[transition-state theory on ωB97M-V//r²SCAN+rVV10] a-HfO2 slab with 6.7 surface OH per nm², reaction HfCl4 → HfCl3* + Cl* at a full inhibitor layer of butyltrihydroxysilane (bound by Si(nBu)(OH)3 + OH* → SiC4H11O3* + H2O; 4.2 per nm²), less one molecule per cell,, 1.19 nm² periodic slab, gas held at 10 Pa (remark: not checked against measurements; from a constrained structure, not a true saddle; one patch of a glass that a learned potential made; the inhibitors move aside, over an unknown barrier; the reference layer relaxed to a lower form; the top may be a constrained point on the way into the layer; with estimated vibrations): log10 of the surface reaction rate constant relative to the adsorbed state, k in s⁻¹, T = 250 °C = 6.8